Simulation summary

r2SCAN+rVV10//rev-vdW-DF2 gives MoF₆* → MoF₅* + F* on Mo(110) precovered with 14.3 Zn/nm² (in-plane cell area 1.12 nm²) (remark: the same calculation in rev-vdW-DF2 missed its lab check on clean surfaces' barriers; DFT didn't follow the whole path) an intrinsic activation energy of the surface step, from the adsorbed reactant of 0.79 eV and a transition-state energy relative to the gas-phase reactant of -1.58 eV.
r2SCAN+rVV10//rev-vdW-DF2 predicts that surface decomposition of SiBrCl₂* to SiCl₂* + Br* on the Si termination of NbSi₂(10-12) (remark: the same calculation in rev-vdW-DF2 missed its lab check) has an intrinsic activation energy of the surface step, from the adsorbed reactant of 0.17 eV.
RPBE//rev-vdW-DF2 predicts that the reaction Al(iPr-amd)* → Al* + iPr-amd* on Cu(111) (iPr-amd: N,N'-diisopropylacetamidinate) has an intrinsic activation energy of the surface step, from the adsorbed reactant of 2.74 eV.
optB88-vdW//rev-vdW-DF2 predicts that the reaction Rh(acac)(CO)2* → Rh(acac)(CO)* + CO* on Rh(111) precovered with 6.4 CH3 per nm² (1.57 nm² cell, acac: acetylacetonate) (remark: the same calculation in rev-vdW-DF2 missed its lab check on clean surfaces' barriers) has an intrinsic activation energy of the surface step, from the adsorbed reactant of 0.15 eV, a transition-state energy relative to the gas-phase reactant of -2.65 eV and a coverage-induced shift of the transition-state energy from its clean-surface value, both relative to the gas phase of 0.37 eV.
optB88-vdW//rev-vdW-DF2 gives the reaction COH* → CO* + H* on Ru(10-15) (remark: the same calculation in rev-vdW-DF2 missed its lab check) an intrinsic activation energy of the surface step, from the adsorbed reactant of 0.37 eV.
RPBE//rev-vdW-DF2 gives the reaction AlCpCl* → Al(Cp)* + Cl* on Al-terminated RuAl(100) an intrinsic activation energy of the surface step, from the adsorbed reactant of 0.19 eV.
rev-vdW-DF2 gives surface decomposition of CNH* to CN* + H* on the Si termination of TaSi₂(10-12) (remark: this method missed its lab check; the surface itself rearranges; the barrier may be far too high, as the path may not begin at the reactant's lowest pose) an intrinsic activation energy of the surface step, from the adsorbed reactant of 1.34 eV.
r2SCAN+rVV10//rev-vdW-DF2 predicts that the surface reaction CH₂CCHC_ads → CHCCHC_ads + H_ads on single-crystal Ir(111) (remark: the same calculation in rev-vdW-DF2 missed its lab check) has an intrinsic activation energy of the surface step, from the adsorbed reactant of 0.96 eV.
RPBE//rev-vdW-DF2 gives the reaction Co(iPr-dad)2* → Co(CH3CH(CH3)NCHCHNC(CH3)CH3)(iPr-dad)* + H* on Al/Co-terminated CoAl(110) (iPr-dad: 1,4-diisopropyl-1,4-diazabutadiene) (remark: the program warned about an electronic state; the reactant is unbound in this method, so this means little) an intrinsic activation energy of the surface step, from the adsorbed reactant of 0.38 eV.
r2SCAN+rVV10//rev-vdW-DF2 predicts that the reaction (Cp)* → cyclo[CCHCHCHCH]* + H* on Ni/Si-terminated NiSi(111) precovered with 13.0 Si per nm² (in-plane cell area 1.16 nm²) (remark: the same calculation in rev-vdW-DF2 missed its lab check on clean surfaces' barriers) has an intrinsic activation energy of the surface step, from the adsorbed reactant of 1.61 eV, a reverse reaction barrier with respect to separately adsorbed products of 1.60 eV and a coverage-induced shift of the transition-state energy from its clean-surface value, both relative to the gas phase of 1.07 eV.
optB88-vdW//rev-vdW-DF2 predicts that Mo(NH)Br₃* → MoBr₃* + NH* on the Mo/N-terminated β-Mo₂N(001) surface (remark: the same calculation in rev-vdW-DF2 missed its lab check; the program warned about an electronic state; a reactant or product has no intact minimum) has an intrinsic activation energy of the surface step, from the adsorbed reactant of 1.03 eV.
RPBE//rev-vdW-DF2 predicts that the reaction SiCl2F* → SiClF* + Cl* on Si-terminated PtSi(011) (axes b < a < c) has an intrinsic activation energy of the surface step, from the adsorbed reactant of 0.63 eV.